La3Al3Si (space group Imm2), (010) surface, 4.4 Å film by r2SCAN → D(E) averaged from about 0.2 eV below to about 0.2 eV above EF 0.731 states/eV per atom
NiPt5Fe6(001) surface (space group Immm, orthorhombic), 16.9-Å-thick slab by PBEsol → D(E) averaged from about 0.2 eV below to about 0.2 eV above EF 0.771 states/eV per atom, spin polarisation in the vicinity of the Fermi level -41.44 %, largest local magnetic moment (spin contribution) 3.110 Bohr magnetons
Ag4LaBa3(110) surface (space group P4/mmm, tetragonal), 13.9-Å-thick slab by HSE06 → D(E) averaged from about 0.2 eV below to about 0.2 eV above EF 0.829 states/eV per atom
NiSe2(110) surface (space group I41/amd, tetragonal), 9.7-Å-thick slab by HISS → D(E) averaged from about 0.2 eV below to about 0.2 eV above EF 0.418 states/eV per atom